Calculated properties

[LAK on r2SCAN geometries] amorphous InGaZnO4 quenched at 270 K/ps, O atom (bonded to 1 Ga and 2 Zn; to 1 Ga and 3 Zn without the defect; 2.72 Å from the defect) at an O vacancy holding one H (charge -1; as H on metal; the missing O was bonded to 2 In and 1 Ga; nearest metals Zn at 1.5 Å, In at 1.9 Å, Zn at 2.1 Å, Zn at 2.6 Å and Ga at 3.0 Å) (remark: such values missed their lab check; a learned potential made the glass; metals trap two of the electrons, and in HSE06 such forms are almost never as stable as charge +1; includes a lasting rearrangement of the glass): quadrupole coupling C_Q of ¹⁷O = 5.01 MHz